HoVB4 in Pbam by r²SCAN -> Vzz(V) 5.61 ×10²¹ V/m², asymmetry parameter of the electric field gradient at V 0.88, magnitude of CQ(V) 7.06 MHz, highest pure quadrupole resonance frequency of vanadium 1.39 MHz